| compound | space group | case | functional | remark | result |
|---|---|---|---|---|---|
| VTaCSe2 | P3m1 | -0.75% biaxial strain in the (11-20) plane | HSE06+D3(BJ) | - | density of states within about 0.2 eV of the Fermi level 0.145 states/eV per atom; energy relative to the unstrained cell 1.222 meV/atom; mean in-plane stress, positive in tension -1.862 GPa |
| BaAuSn3 | I4mm, no. 107 | - | GGA-PBEsol | - | density of states within about 0.2 eV of the Fermi level 0.265 states/eV per atom |
| LaPtGe | I41md, no. 109 | - | GGA-PBEsol | - | density of states within about 0.2 eV of the Fermi level 0.633 states/eV per atom; Drude plasma energy (mean over directions) 2.918 eV; Drude plasma energy (in the basal plane) 3.098 eV; Drude plasma energy (along c) 2.519 eV; resistivity times mean free path, ρλ (mean over directions) 22.48 10⁻¹⁶ Ω m²; resistivity times mean free path, ρλ (in the basal plane) 20.07 10⁻¹⁶ Ω m² |
| TaRu3Si2 | P4/mmm, no. 123 | - | v2-sregTM | - | density of states within about 0.2 eV of the Fermi level 0.541 states/eV per atom |
| NbTaMo4 | Cmmm, no. 65 | - | GGA-PBEsol | - | density of states within about 0.2 eV of the Fermi level 0.444 states/eV per atom |
| LaGe5 | Immm, no. 71 | - | r2SCAN+SOC | - | density of states within about 0.2 eV of the Fermi level 0.402 states/eV per atom |
| WC-type molybdenum monocarbide | - | (0001) plane strained biaxially by +1% | r²SCAN | - | density of states within about 0.2 eV of the Fermi level 0.203 states/eV per atom; mean Fermi velocity 5.764 10⁵ m/s; energy relative to the unstrained cell 4.971 meV/atom; mean in-plane stress, positive in tension 7.563 GPa |
| Cu2GaAlO2Se2 | C2, no. 5 | - | LDA+U | - | density of states within about 0.2 eV of the Fermi level 0.021 states/eV per atom |
| NbCoGa2 | P4/mmm, no. 123 | - | r²SCAN | - | density of states within about 0.2 eV of the Fermi level 0.375 states/eV per atom; mean Fermi velocity 5.321 10⁵ m/s; spin polarisation near the Fermi level -2.29 %; largest spin moment on one atom 0.823 μB |
| Ru2Ga3 | I4/mmm | - | GGA-PBEsol | - | density of states within about 0.2 eV of the Fermi level 0.454 states/eV per atom; shear modulus (Hill average) 73.20 GPa; Young's modulus (Hill average) 194.8 GPa; elastic constant C11 310.7 GPa; elastic constant C12 146.8 GPa; elastic constant C13 130.8 GPa |
| Si3C | P-3m1 | - | LDA | - | density of states within about 0.2 eV of the Fermi level 0.208 states/eV per atom |
| Ti3AuN | Pm-3m, no. 221 | (001) plane strained biaxially by +1% | HISS | doubtful: the cells may be in different spin or electronic states, so their differences needn't come from the stated change | density of states within about 0.2 eV of the Fermi level 0.232 states/eV per atom; spin polarisation near the Fermi level 9.67 %; largest spin moment on one atom 0.661 μB; energy relative to the unstrained cell -35.69 meV/atom |
| Sc3ZnGa2 | P4/mmm | - | rVV10 | - | density of states within about 0.2 eV of the Fermi level 0.610 states/eV per atom |
| Sn9Si | R3m | +3% biaxial strain in the (0001) plane, other dimensions held | LDA | - | density of states within about 0.2 eV of the Fermi level 0.092 states/eV per atom; energy relative to the unstrained cell 19.50 meV/atom; mean in-plane stress, positive in tension 2.957 GPa |
| Zr3Au | P4/mmm, no. 123 | with the lattice vectors of Nb3Au | r²SCAN | - | density of states within about 0.2 eV of the Fermi level 1.119 states/eV per atom; mean Fermi velocity 3.652 10⁵ m/s; Drude plasma energy (mean over directions) 5.703 eV; Drude plasma energy (in the basal plane) 6.030 eV; Drude plasma energy (along c) 4.985 eV; resistivity times mean free path, ρλ (mean over directions) 7.295 10⁻¹⁶ Ω m² |
| FrNiH | Cmcm, no. 63 | - | r2SCAN+rVV10 | - | density of states within about 0.2 eV of the Fermi level 0.369 states/eV per atom |
| LuCoPO | P4/nmm | +1.5% biaxial strain in the (001) plane | r²SCAN | - | density of states within about 0.2 eV of the Fermi level 0.211 states/eV per atom; spin polarisation near the Fermi level 30.43 %; largest spin moment on one atom 0.584 μB; energy relative to the unstrained cell 4.995 meV/atom; mean in-plane stress, positive in tension 3.823 GPa |
| CaTi2Pt2 | I4/mmm, no. 139 | - | HSEsol | - | density of states within about 0.2 eV of the Fermi level 0.412 states/eV per atom |
| Si2Se | Cmcm, no. 63 | under an applied pressure of 2 GPa | LDA | - | density of states within about 0.2 eV of the Fermi level 0.053 states/eV per atom |
| Zr2Mo2CN3 | Cmmm, no. 65 | - | GGA-PBEsol | - | density of states within about 0.2 eV of the Fermi level 0.497 states/eV per atom |
| tantalum digermanide | Fddd, no. 70 | - | GGA-PBEsol | - | density of states within about 0.2 eV of the Fermi level 0.381 states/eV per atom |
| SrCaCd | P4/nmm, no. 129 | - | r²SCAN | - | density of states within about 0.2 eV of the Fermi level 0.976 states/eV per atom |
| PbSi2CGe2 | P3m1, no. 156 | (11-20) plane strained biaxially by +2% | GGA-PBEsol | - | density of states within about 0.2 eV of the Fermi level 0.077 states/eV per atom; energy relative to the unstrained cell 8.629 meV/atom; mean in-plane stress, positive in tension 3.295 GPa |
| Cr3Ge | Pm-3n | -2% biaxial strain in the (001) plane | LDA | - | density of states within about 0.2 eV of the Fermi level 0.737 states/eV per atom |